HISS + one-dimensional multiphonon theory with HSE06 coupling predicts that Cl on C's site next to interstitial H in 4H-SiC (P63mc) (on the hexagonal site of C, net spin 0 μB at charge 0 and 1 μB at charge -1) (remark: a lower electronic state was found; the carrier changes its orbital on the way; depends on the cell's size; such values missed their lab check badly, and real capture can be far faster) has an electron-capture cross section of the 0 charge state at 300 K, direct multiphonon process of 5.7e-16 cm².

HSE06 + one-dimensional multiphonon theory predicts that the Al-B pair (Al_Si–B_Si) in silicon-I (M_tot = 1 μ_B at q = -1, M_tot = 0 μ_B at q = -2) (remark: the pair isn't bound at some charges; other routes probably dominate; such values missed their lab check badly, and real capture can be far faster) has an electron-capture cross section of the -1 charge state at 300 K, direct multiphonon process of 1e-20 cm², an electron-capture cross section of the -1 charge state at 150 K, direct multiphonon process of 2.9e-22 cm², an electron-capture cross section of the -1 charge state at 450 K, direct multiphonon process of 1e-19 cm², a direct multiphonon rate coefficient for electron capture at T = 300 K into the defect with initial charge q = -1 of 2.1e-13 cm³/s and a thermal activation energy of σ_n near 300 K, electron capture at q = -1 of 0.15 eV.

DD-r²SCAN + one-dimensional multiphonon theory with HSE06 coupling predicts that the P-O pair (P_Si–O_i) in beta-silicon nitride (M_tot = 1 μ_B at q = 0, M_tot = 0 μ_B at q = -1) (remark: it has rearranged away from the named sites; from an extrapolated curve; other routes probably dominate; such values missed their lab check badly, and real capture can be far faster) has a hole-capture cross section of the -1 charge state at 300 K, direct multiphonon process of 1.2e-16 cm².